Task: estimate the r²SCAN+rVV10 result for the (010) face of MoGeSi [No. 43] (t_film = 11.0 Å).
Answer: work function Φ 4.38 eV